Simulation summary

The reaction SiH3(g) + H* → SiH4(g) (abstraction by a radical) at a surface C atom at a step's edge on H-covered 4H-SiC(0001) with bilayer steps (2.62 nm² cell) was studied in r2SCAN+rVV10, where its transition-state interatomic distance of the Si–H bond made in the reaction equals 1.63 Å, its d(C–H) at the TS (bond cleaved) equals 1.57 Å and its minimum possible magnitude of the imaginary frequency at the saddle point equals 900 cm-1.
Within r2SCAN+rVV10, the reaction O-SiH(NMe2)2* → O-SiH2(NMe2)* + MeN=CH2 (β-hydride elimination; following O-H* + SiH(NMe2)3 → O-SiH(NMe2)2* + HNMe2; the grafted Si is bonded to one O of the surface) on hydroxylated (101) surface of α-cristobalite SiO2, 4.9 OH nm⁻², all single silanols (in-plane supercell area 1.63 nm²) is found to have a transition-state interatomic distance of the Si–H bond made in the reaction of 1.63 Å, a d(C–H) at the TS (bond cleaved) of 1.45 Å, a d(Si–N) at the TS (bond cleaved) of 2.22 Å and a minimum possible magnitude of the imaginary frequency at the saddle point of 523 cm-1.